Relaxed structures from a DFT study of Be on Si's site at the 90° Shockley partial in Si (Fd-3m)

They can include metastable forms and reference structures, such as a clean host or a free molecule. Learned potentials proposed many of the starting structures, and made any amorphous part.

The defect in the dipole's cell (BeSi575, charge -1, net moment 1 μB), relaxed in r2SCAN:
576
Lattice="18.8602 -18.9094 0.0129 21.0645 18.9094 -0.0214 0 0 15.3992" pbc="T T T"
Si 19.634 -16.15 0.016
Si 21.822 -15.348 0.018
Si 15.057 -13.015 0.011
Si 21.736 -12.989 0.013
Si 17.28 -12.212 0.014
Si 23.921 -12.158 0.012
Si 10.546 -9.876 0.015
Si 17.258 -9.845 0.011
Si 23.902 -9.815 0.008
Si 19.485 -9.055 0.011
Si 19.523 -6.693 0.011
Si 26.139 -6.687 0.001
Si 8.259 -5.885 0.009
Si 15.07 -5.9 0.005
Si 21.753 -5.9 0.008
Si 28.351 -5.913 0.023
Si 28.418 -3.566 0.031
Si 15.171 -3.533 0.004
Si 21.866 -3.54 0.008
Si 3.677 -2.756 0.019
Si 17.446 -2.758 0.005
Si 24.103 -2.747 -0.001
Si 17.745 -0.408 0.013
Si 1.076 0.396 0.027
Si 19.985 0.396 -0.005
Si 20.262 2.746 0.006
Si 33.983 2.669 -0.003
Si 7.337 2.792 0.001
Si 13.743 2.894 0.017
Si 29.328 3.43 0.026
Si 22.512 3.542 0.006
Si 36.194 3.527 -0.001
Si 15.953 3.604 0.007
Si 29.351 5.823 0.025
Si 16.014 5.94 0.01
Si 22.617 5.901 0.004
Si 31.6 6.629 -0.004
Si 18.226 6.708 0.003
Si 24.862 6.677 0.007
Si 24.892 9.044 0.003
Si 11.643 9.066 -0.01
Si 18.247 9.054 0.005
Si 13.848 9.83 0.025
Si 20.455 9.848 -0.001
Si 27.127 9.828 0.014
Si 20.42 12.204 -0.004
Si 27.102 12.204 0.001
Si 16.021 12.939 -0.009
Si 22.629 12.995 -0.006
Si 22.533 15.354 -0.009
Si 18.1 16.134 -0.014
Si 3.343 -0.397 0.08
Si 7.628 0.429 0.071
Si 13.824 12.163 0.057
Si 30.619 -2.785 0.153
Si 13.35 0.612 0.263
Si 31.183 -0.513 0.608
Si 11.135 0.616 1.255
Si 33.337 -0.605 1.68
Si 11.721 -3.427 1.805
Si 10.576 2.868 1.759
Si 16.309 -16.153 1.934
Si 18.512 -15.35 1.941
Si 18.416 -12.993 1.936
Si 25.023 -12.957 1.922
Si 13.888 -12.264 1.935
Si 20.624 -12.199 1.935
Si 13.89 -9.87 1.928
Si 20.597 -9.843 1.932
Si 27.188 -9.815 1.907
Si 16.13 -9.067 1.938
Si 29.406 -9.088 1.926
Si 9.43 -9.046 1.941
Si 22.805 -9.04 1.934
Si 29.405 -6.768 1.932
Si 16.169 -6.689 1.94
Si 22.84 -6.69 1.932
Si 9.435 -6.64 1.929
Si 18.416 -5.909 1.937
Si 25.055 -5.904 1.925
Si 11.687 -5.827 1.868
Si 25.153 -3.552 1.927
Si 4.832 -3.534 1.948
Si 18.525 -3.544 1.94
Si 33.753 -2.893 1.934
Si 20.778 -2.752 1.929
Si 14.06 -2.703 1.908
Si 21.057 -0.4 1.913
Si 27.639 -0.421 1.887
Si 23.331 0.389 1.862
Si 37.688 0.396 1.9
Si 23.621 2.74 1.921
Si 4.071 2.762 1.933
Si 16.967 2.754 1.937
Si 32.719 3.368 1.922
Si 19.194 3.544 1.933
Si 25.912 3.49 1.918
Si 6.223 3.609 1.904
Si 12.71 3.731 1.921
Si 32.714 5.786 1.917
Si 19.297 5.899 1.929
Si 25.986 5.867 1.923
Si 12.733 6.038 1.931
Si 14.948 6.74 1.935
Si 21.521 6.696 1.928
Si 8.34 6.772 1.862
Si 28.263 9.029 1.939
Si 14.952 9.068 1.945
Si 21.555 9.056 1.927
Si 17.153 9.845 1.93
Si 23.78 9.846 1.925
Si 17.116 12.187 1.928
Si 23.754 12.211 1.923
Si 19.307 12.989 1.922
Si 25.978 13.009 1.926
Si 19.207 15.34 1.912
Si 21.393 16.143 1.913
Si 21.066 18.501 1.918
Si 31.595 -5.993 2.017
Si 27.37 -2.778 1.954
Si 7.056 -2.706 1.956
Si 14.532 -0.374 2.009
Si 4.475 0.415 1.999
Si 16.751 0.4 1.961
Si 30.368 2.637 2.02
Si 28.247 6.631 1.96
Si 31.574 -3.664 2.077
Si 6.789 -0.339 2.106
Si 29.846 0.319 2.32
Si 11.234 -0.342 3.463
Si 34.261 0.332 3.679
Si 9.466 3.685 3.695
Si 26.09 -9.066 3.839
Si 12.775 -9.036 3.846
Si 12.793 -6.635 3.824
Si 24.084 -2.756 3.848
Si 10.66 -2.649 3.753
Si 24.306 -0.402 3.825
Si 36.567 -0.417 3.787
Si 1.093 0.403 3.84
Si 26.526 0.37 3.774
Si 33.978 2.698 3.823
Si 13.684 2.783 3.828
Si 22.523 3.539 3.846
Si 36.202 3.527 3.833
Si 22.628 5.903 3.848
Si 9.448 6.01 3.764
Si 24.874 6.684 3.844
Si 24.909 9.06 3.846
Si 20.412 12.194 3.846
Si 27.145 12.254 3.847
Si 22.619 12.986 3.845
Si 22.516 15.343 3.839
Si 18.107 16.145 3.838
Si 19.639 -16.147 3.866
Si 21.826 -15.343 3.869
Si 15.06 -13.016 3.856
Si 21.73 -12.992 3.861
Si 17.283 -12.217 3.86
Si 23.923 -12.193 3.857
Si 10.546 -9.877 3.862
Si 17.262 -9.851 3.858
Si 23.891 -9.849 3.855
Si 19.487 -9.061 3.858
Si 19.525 -6.701 3.857
Si 26.097 -6.738 3.85
Si 28.312 -6.033 3.854
Si 15.056 -5.872 3.863
Si 21.749 -5.904 3.856
Si 8.322 -5.805 3.863
Si 28.337 -3.725 3.863
Si 34.818 -3.615 3.879
Si 15.132 -3.495 3.869
Si 21.857 -3.548 3.852
Si 8.31 -3.389 3.854
Si 3.652 -2.765 3.862
Si 17.427 -2.744 3.866
Si 3.327 -0.405 3.867
Si 17.729 -0.394 3.921
Si 13.432 0.425 3.902
Si 20.001 0.394 3.871
Si 20.273 2.746 3.855
Si 26.988 2.7 3.877
Si 7.292 2.894 3.856
Si 15.901 3.553 3.857
Si 29.352 5.819 3.914
Si 15.991 5.905 3.859
Si 31.606 6.628 3.851
Si 18.208 6.686 3.853
Si 11.641 6.776 3.852
Si 18.237 9.035 3.85
Si 11.638 9.096 3.858
Si 13.855 9.822 3.876
Si 20.444 9.838 3.851
Si 27.148 9.863 3.855
Si 13.839 12.145 3.905
Si 16.021 12.954 3.863
Si 30.47 -2.861 4.022
Si 29.324 3.421 3.971
Si 7.701 0.604 4.123
Si 29.907 -0.612 4.535
Si 9.905 0.608 5.123
Si 27.698 -0.609 5.53
Si 10.443 2.852 5.627
Si 11.712 -3.436 5.739
Si 33.417 -0.43 5.712
Si 37.698 0.394 5.705
Si 8.354 6.75 5.714
Si 21.101 18.51 5.743
Si 16.293 -16.157 5.785
Si 18.501 -15.359 5.791
Si 18.409 -12.999 5.789
Si 25.02 -12.943 5.796
Si 13.937 -12.211 5.782
Si 20.618 -12.208 5.788
Si 20.587 -9.852 5.786
Si 13.914 -9.835 5.77
Si 27.194 -9.825 5.76
Si 9.429 -9.051 5.789
Si 16.149 -9.05 5.781
Si 22.795 -9.059 5.78
Si 29.4 -9.061 5.794
Si 16.183 -6.683 5.778
Si 22.82 -6.712 5.782
Si 29.399 -6.739 5.802
Si 9.434 -6.649 5.785
Si 31.604 -5.998 5.842
Si 18.428 -5.906 5.781
Si 25.031 -5.94 5.776
Si 11.682 -5.834 5.763
Si 25.096 -3.605 5.779
Si 4.816 -3.549 5.779
Si 18.538 -3.547 5.78
Si 27.305 -2.893 5.77
Si 20.789 -2.751 5.78
Si 33.706 -2.794 5.782
Si 7.026 -2.708 5.77
Si 14.021 -2.697 5.818
Si 21.071 -0.401 5.791
Si 4.311 0.408 5.82
Si 16.595 0.405 5.847
Si 23.31 0.403 5.773
Si 16.954 2.748 5.785
Si 4.073 2.773 5.782
Si 23.601 2.753 5.781
Si 19.189 3.536 5.777
Si 25.875 3.527 5.779
Si 32.855 3.502 5.784
Si 6.231 3.631 5.8
Si 12.656 3.585 5.754
Si 12.701 5.93 5.763
Si 19.295 5.895 5.777
Si 25.971 5.894 5.779
Si 32.78 5.876 5.774
Si 14.914 6.696 5.784
Si 21.522 6.687 5.774
Si 28.227 6.666 5.807
Si 14.935 9.036 5.797
Si 21.554 9.048 5.773
Si 28.256 9.051 5.786
Si 17.145 9.813 5.776
Si 23.779 9.835 5.772
Si 17.122 12.154 5.772
Si 23.749 12.2 5.767
Si 19.305 12.986 5.77
Si 25.97 12.996 5.769
Si 19.216 15.344 5.764
Si 21.403 16.146 5.766
Si 31.579 -3.675 5.895
Si 6.522 -0.373 5.882
Si 14.27 -0.335 5.947
Si 30.63 2.678 5.885
Si 31.233 0.37 6.176
Si 9.812 -0.373 7.309
Si 26.78 0.334 7.545
Si 10.409 -2.682 7.596
Si 24.46 -0.406 7.642
Si 34.514 0.367 7.604
Si 9.462 3.677 7.587
Si 9.44 6.001 7.641
Si 19.633 -16.15 7.719
Si 21.822 -15.348 7.719
Si 15.067 -13.001 7.715
Si 21.735 -12.99 7.714
Si 17.288 -12.205 7.716
Si 23.92 -12.16 7.712
Si 10.548 -9.869 7.716
Si 17.261 -9.839 7.713
Si 23.899 -9.818 7.709
Si 12.784 -9.056 7.698
Si 19.487 -9.053 7.712
Si 26.107 -9.034 7.686
Si 12.815 -6.67 7.675
Si 19.523 -6.691 7.712
Si 26.132 -6.694 7.701
Si 8.259 -5.885 7.709
Si 15.072 -5.898 7.706
Si 21.752 -5.9 7.709
Si 28.345 -5.926 7.724
Si 28.392 -3.58 7.732
Si 34.81 -3.635 7.681
Si 8.185 -3.511 7.698
Si 15.172 -3.531 7.705
Si 21.861 -3.541 7.71
Si 3.678 -2.756 7.72
Si 17.448 -2.757 7.706
Si 24.097 -2.75 7.703
Si 17.747 -0.407 7.715
Si 36.723 -0.411 7.662
Si 1.076 0.396 7.732
Si 19.988 0.395 7.699
Si 20.261 2.746 7.706
Si 27.024 2.696 7.667
Si 34.008 2.702 7.716
Si 7.337 2.792 7.701
Si 13.743 2.894 7.716
Si 29.332 3.435 7.743
Si 22.51 3.542 7.706
Si 36.218 3.543 7.705
Si 15.952 3.604 7.707
Si 29.358 5.831 7.718
Si 16.014 5.94 7.709
Si 22.616 5.901 7.703
Si 31.608 6.638 7.7
Si 11.644 6.743 7.683
Si 18.226 6.707 7.703
Si 24.86 6.678 7.705
Si 24.891 9.046 7.702
Si 11.643 9.066 7.691
Si 18.248 9.052 7.704
Si 13.85 9.827 7.724
Si 20.455 9.848 7.698
Si 27.126 9.831 7.712
Si 20.421 12.204 7.696
Si 27.101 12.206 7.7
Si 16.023 12.939 7.687
Si 22.629 12.995 7.694
Si 22.535 15.354 7.692
Si 18.105 16.133 7.687
Si 3.343 -0.397 7.782
Si 7.627 0.429 7.77
Si 13.828 12.159 7.756
Si 30.606 -2.851 7.858
Si 13.35 0.611 7.963
Si 31.146 -0.606 8.358
Si 11.135 0.616 8.954
Si 33.345 -0.609 9.369
Si 11.721 -3.426 9.506
Si 10.576 2.868 9.459
Si 16.311 -16.153 9.646
Si 18.513 -15.35 9.645
Si 18.417 -12.992 9.64
Si 25.023 -12.956 9.623
Si 13.89 -12.262 9.639
Si 20.625 -12.199 9.637
Si 13.891 -9.868 9.63
Si 20.598 -9.842 9.634
Si 27.188 -9.814 9.608
Si 16.131 -9.066 9.64
Si 29.405 -9.088 9.627
Si 9.43 -9.046 9.643
Si 22.806 -9.039 9.635
Si 29.405 -6.767 9.636
Si 16.169 -6.689 9.642
Si 22.841 -6.689 9.634
Si 9.435 -6.64 9.63
Si 18.417 -5.908 9.639
Si 25.057 -5.903 9.627
Si 11.688 -5.827 9.569
Si 25.155 -3.55 9.63
Si 4.832 -3.534 9.648
Si 18.526 -3.543 9.642
Si 33.754 -2.901 9.624
Si 20.779 -2.751 9.633
Si 14.06 -2.703 9.608
Si 21.062 -0.4 9.619
Si 27.63 -0.419 9.585
Si 23.338 0.389 9.575
Si 37.693 0.396 9.622
Si 23.622 2.741 9.618
Si 4.072 2.762 9.633
Si 16.967 2.755 9.637
Si 32.724 3.373 9.636
Si 19.194 3.544 9.634
Si 25.912 3.491 9.615
Si 6.223 3.61 9.605
Si 12.71 3.73 9.621
Si 32.716 5.79 9.623
Si 19.297 5.899 9.629
Si 25.986 5.868 9.619
Si 12.733 6.038 9.63
Si 14.948 6.739 9.635
Si 21.521 6.696 9.628
Si 8.341 6.772 9.562
Si 28.263 9.031 9.634
Si 14.952 9.067 9.646
Si 21.555 9.056 9.626
Si 17.153 9.844 9.627
Si 23.78 9.846 9.625
Si 17.118 12.185 9.625
Si 23.754 12.211 9.623
Si 19.308 12.988 9.621
Si 25.978 13.009 9.626
Si 19.209 15.338 9.614
Si 21.394 16.143 9.615
Si 21.07 18.501 9.628
Si 31.599 -6.007 9.719
Si 27.372 -2.775 9.66
Si 7.057 -2.706 9.656
Si 14.532 -0.374 9.71
Si 4.476 0.415 9.7
Si 16.751 0.4 9.662
Si 30.372 2.652 9.729
Si 28.247 6.633 9.657
Si 31.58 -3.683 9.794
Si 6.79 -0.339 9.806
Si 29.825 0.341 10.019
Si 11.234 -0.342 11.162
Si 34.207 0.299 11.421
Si 9.466 3.685 11.394
Si 26.096 -9.055 11.54
Si 12.773 -9.039 11.547
Si 12.793 -6.637 11.525
Si 10.66 -2.65 11.453
Si 24.333 -0.401 11.534
Si 36.538 -0.424 11.492
Si 1.097 0.404 11.545
Si 26.562 0.371 11.496
Si 33.957 2.671 11.543
Si 13.684 2.783 11.527
Si 22.525 3.539 11.545
Si 36.183 3.513 11.539
Si 22.629 5.903 11.547
Si 9.448 6.01 11.464
Si 24.875 6.683 11.544
Si 24.909 9.059 11.545
Si 20.412 12.193 11.547
Si 27.145 12.252 11.546
Si 22.619 12.985 11.545
Si 22.516 15.341 11.54
Si 18.105 16.143 11.538
Si 19.642 -16.146 11.569
Si 21.828 -15.341 11.57
Si 15.051 -13.027 11.56
Si 21.733 -12.989 11.562
Si 17.276 -12.223 11.562
Si 23.926 -12.188 11.557
Si 10.545 -9.881 11.564
Si 17.259 -9.856 11.559
Si 23.896 -9.843 11.556
Si 19.485 -9.063 11.559
Si 19.526 -6.702 11.558
Si 26.11 -6.724 11.551
Si 28.325 -6.008 11.556
Si 15.055 -5.874 11.564
Si 21.751 -5.902 11.557
Si 8.322 -5.805 11.563
Si 28.37 -3.692 11.567
Si 34.817 -3.623 11.577
Si 15.131 -3.496 11.57
Si 21.863 -3.547 11.554
Si 8.31 -3.389 11.554
Si 3.653 -2.766 11.563
Si 24.092 -2.753 11.552
Si 17.426 -2.744 11.567
Si 3.33 -0.405 11.569
Si 17.729 -0.394 11.622
Si 13.432 0.425 11.601
Si 20.003 0.395 11.574
Si 20.274 2.747 11.555
Si 26.991 2.708 11.571
Si 7.292 2.894 11.556
Si 15.901 3.553 11.557
Si 29.345 5.82 11.608
Si 15.991 5.906 11.559
Si 31.6 6.622 11.557
Si 18.208 6.686 11.552
Si 11.641 6.775 11.552
Si 18.236 9.037 11.55
Si 11.638 9.095 11.559
Si 13.855 9.819 11.578
Si 20.445 9.837 11.551
Si 27.149 9.86 11.554
Si 13.839 12.142 11.612
Si 16.021 12.949 11.559
Si 30.504 -2.81 11.72
Si 29.319 3.428 11.688
Si 7.702 0.603 11.822
Si 30.079 -0.515 12.241
Si 9.906 0.608 12.823
Si 27.802 -0.58 13.235
Si 10.443 2.852 13.327
Si 11.711 -3.437 13.438
Si 33.257 -0.49 13.415
Si 37.686 0.387 13.401
Si 8.354 6.752 13.414
Si 21.094 18.508 13.44
Si 16.287 -16.163 13.485
Si 18.496 -15.361 13.49
Si 18.407 -13.002 13.489
Si 25.021 -12.942 13.495
Si 13.914 -12.235 13.483
Si 20.617 -12.207 13.488
Si 13.905 -9.852 13.47
Si 20.59 -9.85 13.486
Si 27.195 -9.824 13.46
Si 9.428 -9.053 13.489
Si 16.141 -9.06 13.481
Si 22.799 -9.053 13.48
Si 29.399 -9.059 13.493
Si 9.433 -6.65 13.485
Si 16.179 -6.689 13.478
Si 22.83 -6.705 13.482
Si 29.4 -6.737 13.502
Si 31.601 -5.991 13.544
Si 18.425 -5.909 13.481
Si 25.043 -5.925 13.476
Si 11.681 -5.835 13.463
Si 4.816 -3.551 13.479
Si 25.124 -3.586 13.479
Si 18.538 -3.549 13.479
Si 27.338 -2.858 13.472
Si 20.79 -2.752 13.48
Si 33.714 -2.806 13.481
Si 7.026 -2.709 13.47
Si 14.02 -2.697 13.518
Si 21.077 -0.402 13.491
Si 4.315 0.408 13.52
Si 16.593 0.406 13.545
Si 23.319 0.401 13.474
Si 16.955 2.749 13.484
Si 4.075 2.773 13.482
Si 23.604 2.753 13.48
Si 32.778 3.434 13.486
Si 19.19 3.537 13.477
Si 25.877 3.525 13.481
Si 6.232 3.631 13.5
Si 12.657 3.585 13.454
Si 32.755 5.828 13.474
Si 12.701 5.93 13.462
Si 19.295 5.896 13.477
Si 25.972 5.892 13.479
Si 14.914 6.696 13.484
Si 21.523 6.687 13.473
Si 28.227 6.663 13.509
Si 14.935 9.036 13.499
Si 21.554 9.048 13.473
Si 28.255 9.048 13.486
Si 17.144 9.815 13.476
Si 23.78 9.833 13.472
Si 17.119 12.155 13.473
Si 23.749 12.199 13.467
Si 19.304 12.985 13.47
Si 25.97 12.994 13.469
Si 19.211 15.342 13.465
Si 21.399 16.146 13.465
Si 31.576 -3.668 13.599
Si 6.524 -0.374 13.582
Si 14.268 -0.335 13.646
Si 30.542 2.551 13.576
Be 31.223 0.416 13.934
Si 9.813 -0.373 15.009
Si 26.807 0.336 15.236
Si 10.409 -2.682 15.295
Si 24.478 -0.405 15.34
Si 36.691 -0.415 15.346
Si 34.46 0.33 15.264
Si 9.462 3.678 15.287
Si 9.44 6.001 15.341
Si 12.781 -9.06 15.396
Si 26.11 -9.029 15.385
Si 12.814 -6.673 15.374
Si 34.805 -3.639 15.388
Si 8.185 -3.511 15.397
Si 27.025 2.699 15.373
Si 11.644 6.743 15.382
